GGA-PBEsol predicts that Ti substituting for Sc at the Σ5 (210)[001] symmetric tilt grain boundary in L12 Al3Sc (solute concentration per unit boundary area: 0.89 nm⁻²) (remark: not checked against measurements) has a segregation energy from the same sort of site in bulk Al3Sc (negative if bound) (most stable site) of -0.06 eV.